Calculated properties

Within r2SCAN+D4, C₄N₄S (Cm, No. 8) is found to have a density of 1.27 g/cm³. FeZrOF5 (Imma) was studied in PBE, where its density equals 2.91 g/cm³, its energy above competing phases equals 28 meV/atom and its cohesive energy equals 5.42 eV/atom. Li₂SnN₂ (P-3m1, No. 164) was studied in r2SCAN, where its density equals 5.34 g/cm³ and its cohesive energy equals 3.57 eV/atom. Nd₃Mg (Fm-3m, No. 225) was studied in PBE, where its density equals 5.86 g/cm³, its energy above competing phases equals 110 meV/atom and its states at Fermi level equals 1.82 per eV per atom. Within r2SCAN, AgYMgTe₃ (R3m, No. 160) is found to have a density of 5.13 g/cm³, an energy above competing phases of 19 meV/atom and a cohesive energy of 3.65 eV/atom. Within r2SCAN+rVV10, Cd₃Si₁₃P₁₂Cl₁₀ (P31m, No. 157) is found to have a density of 2.64 g/cm³, an energy above competing phases of 30 meV/atom and a cohesive energy of 3.83 eV/atom. Within rev-vdW-DF2, Ti₂CCl₂ MXene is found to have a density of 3.86 g/cm³, an energy above competing phases of -107 meV/atom and a states at Fermi level of 0.34 per eV per atom. NpBe2Si2 (C2/m) was studied in r2SCAN, where its density equals 7.06 g/cm³, its energy above competing phases equals 15 meV/atom, its cohesive energy equals 4.59 eV/atom and its states at Fermi level equals 0.46 per eV per atom. LuNi₂Be₂ (I4/mmm, No. 139) (NM calculation) was studied in r2SCAN, where its density equals 8.26 g/cm³, its cohesive energy equals 4.60 eV/atom and its states at Fermi level equals 0.41 per eV per atom. Within r2SCAN, Ca2Zn3Ge (P6/mmm) is found to have a density of 4.62 g/cm³, an energy above competing phases of 54 meV/atom, a cohesive energy of 2.49 eV/atom and a states at Fermi level of 0.37 per eV per atom. Tl3NbTe4 (I-43m) was studied in r2SCAN, where its density equals 6.84 g/cm³, its energy above competing phases equals 0 meV/atom and its cohesive energy equals 3.14 eV/atom. LiNi₇ (Fm-3m, No. 225) was studied in r2SCAN, where its density equals 8.29 g/cm³, its energy above competing phases equals 1 meV/atom, its cohesive energy equals 4.27 eV/atom and its states at Fermi level equals 0.89 per eV per atom.